Calculated properties

crystal	system	functional	remark	result
OH-covered a-SiO₂ with 4.1 OH sites per nm²	reaction O-H* + SiMe2Cl2 → O-SiMe2Cl* + HCl (first ligand exchange), periodic cell with a 1.45 nm² cross section	transition-state theory on HSE06-D3(BJ)//r²SCAN+rVV10 with a ωB97M-V cluster correction	r2SCAN+rVV10 missed its lab check on barriers; one patch of a glass that a learned potential made	common logarithm of the reaction rate in s⁻¹ per open site under 1 Torr of reactant gas at 200 °C -5.5; common logarithm of the reaction rate in s⁻¹ per open site under 1 Torr of reactant gas at 300 °C -4.4; common logarithm of the reaction rate in s⁻¹ per open site under 1 Torr of reactant gas at 400 °C -3.7; log10 surface reaction rate constant (s⁻¹, from the adsorbed state, 100 °C) -7.1; log10 surface reaction rate constant (s⁻¹, from the adsorbed state, 200 °C) -3.2; log10 surface reaction rate constant (s⁻¹, from the adsorbed state, 300 °C) -0.6
(101̄0) face of GaN with one F adsorbed on each topmost Ga site and one H on each topmost N site	etch step *GaF + *NH + HF(g) → *GaF-F + *NH-H (HF splitting its H-F bond over GaF and NH), periodic slab with a lateral area of 0.99 nm²	transition-state theory on RPBE//r²SCAN+rVV10	not checked against measurements	log10 of the elementary-step rate per free surface site in s⁻¹ from the gas at p = 1 Torr and T = 25 °C -26.0; log10 of the elementary-step rate per free surface site in s⁻¹ from the gas at p = 1 Torr and T = 250 °C -13.9; log10 of the elementary-step rate per free surface site in s⁻¹ from the gas at p = 1 Torr and T = 600 °C -7.4; log10 of the elementary-step rate constant in s⁻¹ from the adsorbed state at T = 25 °C -18.7
bare InAs(110)	reaction CBr4(g) → CBr3* + Br* (dissociative adsorption; CBr3 goes to the In atom and Br to the As atom) at two bonded surface atoms (bare In and bare As), 1.57 nm² slab cell	transition-state theory on rev-vdW-DF2//r²SCAN+rVV10	r2SCAN+rVV10 missed its lab check on barriers; other bonds change too; the saddle may be that of another motion	common logarithm of the barrier-crossing frequency per free site, in s⁻¹, from the gas at 1 Torr and 400 °C 3.1; common logarithm of the barrier-crossing frequency per free site, in s⁻¹, from the gas at 1 Torr and 550 °C 3.0; common logarithm of the barrier-crossing frequency per free site, in s⁻¹, from the gas at 1 Torr and 700 °C 2.9
beta-Si₃N₄ (0001) surface, 6.0 NH₂/nm² + 6.0 NH/nm²	reaction N-Zr(NMe2)3* + NH3 → N-Zr(NH2)(NMe2)2* + HNMe2 (co-reactant's ligand exchange; following N-H* + Zr(NMe2)4 → N-Zr(NMe2)3* + HNMe2; the grafted Zr is bonded to one NH and one NH2 of the surface), 1.50 nm² slab cell	transition-state theory on ωB97M-V//r²SCAN+rVV10	r2SCAN+rVV10 missed its lab check on barriers	common logarithm of the barrier-crossing frequency per free site, in s⁻¹, from the gas at 1 Torr and 100 °C -4.7; common logarithm of the barrier-crossing frequency per free site, in s⁻¹, from the gas at 1 Torr and 200 °C -3.4; common logarithm of the barrier-crossing frequency per free site, in s⁻¹, from the gas at 1 Torr and 300 °C -2.6; common logarithm of the barrier-crossing frequency per free site, in s⁻¹, from the gas at 1 Torr and 400 °C -2.0; log10 k_ads→TS (k in s⁻¹) at 100 °C -1.7; log10 k_ads→TS (k in s⁻¹) at 200 °C 1.2
H:GaP(001)-2×2	reaction Ga(CH3)3(g) + H* → Ga(CH3)2* + CH4(g) (exchange with a surface group; the molecule's C atom bonds to the surface group's H atom, and the rest of the molecule stays on the surface) at a surface P atom, 1.18 nm² periodic cell with one H atom on every dimer	transition-state theory on RPBE//r²SCAN+rVV10	not checked against measurements	common logarithm of the barrier-crossing frequency per free site, in s⁻¹, from the gas at 1 Torr and 400 °C -6.8; common logarithm of the barrier-crossing frequency per free site, in s⁻¹, from the gas at 1 Torr and 550 °C -5.5; common logarithm of the barrier-crossing frequency per free site, in s⁻¹, from the gas at 1 Torr and 700 °C -4.6
H/Si(110) surface, H-covered everywhere but the reaction site	reaction SiH3Cl(g) → SiH2Cl* + H* (dissociative adsorption) at two top atoms that face each other across a trough (bare Si and bare Si), 1.25 nm² slab cell	transition-state theory on HSE06-D3(BJ)//r²SCAN+rVV10	r2SCAN+rVV10 missed its lab check on barriers	common logarithm of the barrier-crossing frequency per free site, in s⁻¹, from the gas at 1 Torr and 400 °C 4.0; common logarithm of the barrier-crossing frequency per free site, in s⁻¹, from the gas at 1 Torr and 600 °C 3.7; common logarithm of the barrier-crossing frequency per free site, in s⁻¹, from the gas at 1 Torr and 800 °C 3.6; common logarithm of the barrier-crossing frequency per free site, in s⁻¹, from the gas at 1 Torr and 1000 °C 3.5; log10 k_ads→TS (k in s⁻¹) at 400 °C 11.2; log10 k_ads→TS (k in s⁻¹) at 600 °C 11.4
amorphous HfF₄ model	ligand transfer F* + SiCl3(CH3) → Cl* + SiFCl2(CH3), which hands Cl to a top Hf atom (originally bonded to 6 F), lateral cell area of 1.39 nm²	transition-state theory on rev-vdW-DF2//r²SCAN+rVV10	r2SCAN+rVV10 missed its lab check on barriers; one site of one small amorphous model	log10 of the gas-surface reaction rate per open site in s⁻¹ at 1 Torr and 150 °C, gas phase as the initial state -2.7; log10 of the gas-surface reaction rate per open site in s⁻¹ at 1 Torr and 250 °C, gas phase as the initial state -2.2; log10 of the gas-surface reaction rate per open site in s⁻¹ at 1 Torr and 350 °C, gas phase as the initial state -1.9; log10 k_ads→TS (s⁻¹) at 150 °C, adsorbed state as reactant 5.0; log10 k_ads→TS (s⁻¹) at 250 °C, adsorbed state as reactant 6.3; log10 k_ads→TS (s⁻¹) at 350 °C, adsorbed state as reactant 7.2
bare GaAs(110)	etch step *GaCl2 + HCl(g) → *GaCl2-Cl + H (on 1 As), where Cl is shared with Ga (HCl splitting its H-Cl bond; once the site has reacted with 2 HCl), 1.35 nm² cell	transition-state theory on RPBE//r²SCAN+rVV10	not checked against measurements; the molecule first splits at other atoms	log10 of the elementary-step rate per free surface site in s⁻¹ from the gas at p = 1 Torr and T = 25 °C -5.0; log10 of the elementary-step rate per free surface site in s⁻¹ from the gas at p = 1 Torr and T = 250 °C -1.8; log10 of the elementary-step rate per free surface site in s⁻¹ from the gas at p = 1 Torr and T = 600 °C 0.1; common logarithm of the rate constant in s⁻¹ at 25 °C for barrier crossing from an intermediate -1.8; common logarithm of the rate constant in s⁻¹ at 250 °C for barrier crossing from an intermediate 4.5; common logarithm of the rate constant in s⁻¹ at 600 °C for barrier crossing from an intermediate 7.9
hydrogen-passivated (2×1) reconstruction of the germanium (001) surface, outside the reaction site	reaction Ge2H6(g) → Ge2H5* + H* (dissociative adsorption; Ge2H5 goes to the Ge atom and H to the Sn atom) at the two atoms of one dimer (bare Ge and bare Sn), 2.56 nm² slab cell	transition-state theory on HSE06-D3(BJ)//r²SCAN+rVV10	r2SCAN+rVV10 missed its lab check on barriers	common logarithm of the barrier-crossing frequency per free site, in s⁻¹, from the gas at 1 Torr and 300 °C -0.2; common logarithm of the barrier-crossing frequency per free site, in s⁻¹, from the gas at 1 Torr and 400 °C 0.1; common logarithm of the barrier-crossing frequency per free site, in s⁻¹, from the gas at 1 Torr and 500 °C 0.4; log10 k_ads→TS (k in s⁻¹) at 300 °C 4.9; log10 k_ads→TS (k in s⁻¹) at 400 °C 6.0; log10 k_ads→TS (k in s⁻¹) at 500 °C 6.9
(0001) surface of fluorinated α-Al₂O₃, 10.2 F atoms/nm²	ligand transfer F* + Zn(CH3)2 → CH3* + ZnF(CH3), which hands CH3 to a top Al atom (originally bonded to 2 O and 2 F), lateral cell area of 1.37 nm²	transition-state theory on RPBE//r²SCAN+rVV10	r2SCAN+rVV10 missed its lab check on barriers; the products lie above the transition state; the starting site has a lower form	log10 of the gas-surface reaction rate per open site in s⁻¹ at 1 Torr and 150 °C, gas phase as the initial state -4.8; log10 of the gas-surface reaction rate per open site in s⁻¹ at 1 Torr and 250 °C, gas phase as the initial state -3.7; log10 of the gas-surface reaction rate per open site in s⁻¹ at 1 Torr and 350 °C, gas phase as the initial state -3.0
otherwise bare InN(101̄0)	reaction Ga(CH3)3(g) + NH2* → NH(Ga(CH3)2)* + CH4(g) (exchange with a surface group; the two bonds swap partners) at a surface In atom, H bonded to a neighbouring N, A = 1.61 nm² per cell	transition-state theory on HSE06-D3(BJ)//r²SCAN+rVV10	not checked against measurements; a barrierless path may exist; a higher saddle may lie on the way; a lower path may exist; the surface rearranged as it relaxed	common logarithm of the barrier-crossing frequency per free site, in s⁻¹, from the gas at 1 Torr and 550 °C -0.8; common logarithm of the barrier-crossing frequency per free site, in s⁻¹, from the gas at 1 Torr and 700 °C -0.6; log10 k_ads→TS (k in s⁻¹) at 400 °C -2.9; log10 k_ads→TS (k in s⁻¹) at 550 °C 0.2; log10 k_ads→TS (k in s⁻¹) at 700 °C 2.4
(2×1) Ge(100) with one iodine atom chemisorbed on each atom of the surface dimers	etch step (*Ge)2(*GeI)GeI + H2O(g) → (*Ge)2(*GeI)Ge(OH) + HI(g) (H2O replacing I), periodic slab with a lateral area of 1.28 nm²	transition-state theory on HSE06-D3(BJ)//r²SCAN+rVV10 with a ωB97M-V cluster correction	r2SCAN+rVV10 missed its lab check on barriers	log10 of the elementary-step rate per free surface site in s⁻¹ from the gas at p = 1 Torr and T = 25 °C -14.8; log10 of the elementary-step rate per free surface site in s⁻¹ from the gas at p = 1 Torr and T = 250 °C -7.8; log10 of the elementary-step rate per free surface site in s⁻¹ from the gas at p = 1 Torr and T = 600 °C -4.0; log10 of the elementary-step rate constant in s⁻¹ from the adsorbed state at T = 25 °C -9.0; log10 of the elementary-step rate constant in s⁻¹ from the adsorbed state at T = 250 °C -0.1; log10 of the elementary-step rate constant in s⁻¹ from the adsorbed state at T = 600 °C 4.6
bare AlN (112̄0) surface	reaction AlCl3(g) → AlCl2* + Cl* (dissociative adsorption; AlCl2 goes to the N atom and Cl to the Al atom) at two bonded surface atoms (bare Al and bare N), periodic cell with a 1.07 nm² cross section	transition-state theory on RPBE//r²SCAN+rVV10	r2SCAN+rVV10 missed its lab check on barriers	common logarithm of the reaction rate in s⁻¹ per open site under 1 Torr of reactant gas at 1350 °C -0.5; common logarithm of the reaction rate in s⁻¹ per open site under 1 Torr of reactant gas at 1600 °C -0.2; log10 surface reaction rate constant (s⁻¹, from the adsorbed state, 1100 °C) 3.1; log10 surface reaction rate constant (s⁻¹, from the adsorbed state, 1350 °C) 4.6; log10 surface reaction rate constant (s⁻¹, from the adsorbed state, 1600 °C) 5.7
H-covered diamond(001)-2×1	reaction NH2(g) + H* → NH3(g) (abstraction by a radical) at a surface C atom, 1.01 nm² cell	transition-state theory on r²SCAN+rVV10	this method missed its lab check on barriers	common logarithm of the barrier-crossing frequency per free site, in s⁻¹, from the gas at 1 Torr and 700 °C 3.6; common logarithm of the barrier-crossing frequency per free site, in s⁻¹, from the gas at 1 Torr and 900 °C 3.7; common logarithm of the barrier-crossing frequency per free site, in s⁻¹, from the gas at 1 Torr and 1100 °C 3.8
fluorinated (1̄11) surface of monoclinic HfO₂ with 18.3 F atoms per nm²	ligand transfer F* + SiFCl3 → Cl* + SiF2Cl2, which hands Cl to a top Hf atom (originally bonded to 5 F and 3 O), lateral cell area of 1.31 nm²	transition-state theory on r²SCAN+rVV10	this method missed its lab check on barriers; the barrier may be largely the molecule's release from another site; the products lie above the transition state; the starting site has a lower form; the surface is metastable, as it has a lower form	log10 of the gas-surface reaction rate per open site in s⁻¹ at 1 Torr and 150 °C, gas phase as the initial state -7.4; log10 of the gas-surface reaction rate per open site in s⁻¹ at 1 Torr and 250 °C, gas phase as the initial state -6.0; log10 of the gas-surface reaction rate per open site in s⁻¹ at 1 Torr and 350 °C, gas phase as the initial state -5.0; log10 k_ads→TS (s⁻¹) at 150 °C, adsorbed state as reactant -1.9; log10 k_ads→TS (s⁻¹) at 250 °C, adsorbed state as reactant 0.6; log10 k_ads→TS (s⁻¹) at 350 °C, adsorbed state as reactant 2.4